First-principles data

At the DFT-r2SCAN level, Sc3Pt7Si4 [C2/m, #12] shows a density ρ of 12.04 g/cc, an energy above the convex hull of competing phases of 26 meV/atom, a crystal binding energy relative to isolated atoms of 6.15 eV atom⁻¹ and a DOS at EF of 0.40 per eV per atom.
At the DFT-r2SCAN level, Al2Se3 [Cc, #9] shows a density ρ of 3.84 g/cc, an energy above the convex hull of competing phases of -43 meV/atom and a crystal binding energy relative to isolated atoms of 3.97 eV atom⁻¹. As measured, it has a density of 3.91 g/cm³ (monoclinic). As measured, Al2Se3 (phase not stated) has a cohesive energy of 3.93 eV per atom (heats of formation).
At the DFT-r2SCAN level, PtBe5 [F-43m, #216] shows a density ρ of 7.53 g/cc and a crystal binding energy relative to isolated atoms of 4.60 eV atom⁻¹.
According to DFT-r2SCAN, AuZr15O32 [I-42m] has a density ρ of 6.34 g/cc, an energy above the convex hull of competing phases of 91 meV/atom and a crystal binding energy relative to isolated atoms of 7.17 eV atom⁻¹.
According to DFT-r2SCAN, Sc2MgC [R-3m, #166] has a density ρ of 2.72 g/cc, a crystal binding energy relative to isolated atoms of 4.80 eV atom⁻¹ and a DOS at EF of 0.364 per eV per atom.
At the r2SCAN+rVV10 level, Mg24Zn7MoTe32 [P-42m, #111] shows a density ρ of 4.21 g/cc, an energy above the convex hull of competing phases of 57 meV/atom and a crystal binding energy relative to isolated atoms of 3.05 eV atom⁻¹.
According to r2SCAN+rVV10, CaGaP [Pnma] has a density ρ of 3.63 g/cc, an energy above the convex hull of competing phases of 12 meV/atom, a crystal binding energy relative to isolated atoms of 3.88 eV atom⁻¹ and a DOS at EF of 0.05 per eV per atom.
According to DFT-r2SCAN, Cu2ZnGeTe2S2 [C2, #5] has a density ρ of 5.39 g/cc, an energy above the convex hull of competing phases of 58 meV/atom and a crystal binding energy relative to isolated atoms of 3.30 eV atom⁻¹.
At the r2SCAN+rVV10 level, PrAuZn [Pnma] shows a density ρ of 10.27 g/cc, an energy above the convex hull of competing phases of -25 meV/atom and a DOS at EF of 0.53 per eV per atom.
According to DFT-r2SCAN, TlYP2Se6 [P21] has a density ρ of 5.12 g/cc, an energy above the convex hull of competing phases of -32 meV/atom and a crystal binding energy relative to isolated atoms of 3.58 eV atom⁻¹.
According to r2SCAN+rVV10, Li2SnN2 [P-3m1, #164] has a density ρ of 5.38 g/cc, an energy above the convex hull of competing phases of -81 meV/atom and a crystal binding energy relative to isolated atoms of 3.69 eV atom⁻¹.
At the DFT-r2SCAN level, Mg4HgS5 [R3m, #160] shows a density ρ of 3.26 g/cc, an energy above the convex hull of competing phases of 38 meV/atom and a crystal binding energy relative to isolated atoms of 3.56 eV atom⁻¹.
At the DFT-r2SCAN level, Mg7In5 [C2/m] shows a density ρ of 4.46 g/cc, an energy above the convex hull of competing phases of 46 meV/atom, a crystal binding energy relative to isolated atoms of 2.08 eV atom⁻¹ and a DOS at EF of 0.38 per eV per atom.
According to DFT-r2SCAN, Fe7Rh [P-6m2] has a density ρ of 8.19 g/cc, an energy above the convex hull of competing phases of 178 meV/atom, a crystal binding energy relative to isolated atoms of 4.67 eV atom⁻¹ and a DOS at EF of 0.77 per eV per atom.
At the DFT-r2SCAN level, SrNi3B [Imma, #74] shows a density ρ of 6.22 g/cc, an energy above the convex hull of competing phases of 28 meV/atom, a crystal binding energy relative to isolated atoms of 4.60 eV atom⁻¹ and a DOS at EF of 0.39 per eV per atom.
At the DFT-r2SCAN level, BaRu4Sn6 [I-42m, #121] shows a density ρ of 8.61 g/cc, an energy above the convex hull of competing phases of 38 meV/atom, a crystal binding energy relative to isolated atoms of 4.50 eV atom⁻¹ and a DOS at EF of 0.53 per eV per atom.